First-principles data

Neutral Sc on the Hf site (next to 4 Ti and 8 Zr) in tetragonal ScHf₂Zr₄Ti (P4/mmm) (32-site supercell, all Δμ = 0 relative to the elemental phases) was studied in PBEsol, where its formation enthalpy equals 0.00 eV.
Y2ZrSb3 (I4/mmm) was studied in r2SCAN, where its electronic density of states near the Fermi level (within about 0.4 eV) equals 0.384 states/eV per atom.
Tl2ZnSnSe4 (I-42m) was studied in PET-OMat-S (machine-learned potential), where its cell volume per atom equals 28.7 Å³ per atom.
monoclinic Mn₂Pd₄InBi (C2/m) was studied in r2SCAN, where its cell volume per atom equals 17.1 Å³ per atom.